DFT (r2SCAN) gives RhPtAuIn in #47 a ρλ along the worst axis of 11.0 ×10⁻¹⁶ Ω m².